r²SCAN+rVV10 gives the (100) facet of CoRhP in P4/nmm (19.2 Å film) a work function of 5.05 eV.

HSE06 gives the (001) surface of Au6CuIn2 in P42/mnm (6.0 Å film) a work function of 4.49 eV.

PBEsol predicts that a thin film exposing the (110) face of Rh4Ir (about 8 Å thick ({210} on the underlying cubic axes), with Cu for the outermost Rh) has a work function of 4.77 eV.

OFR2 predicts that the (100) facet of RuYSi in P4/nmm (18.7 Å film) has a work function of 3.68 eV.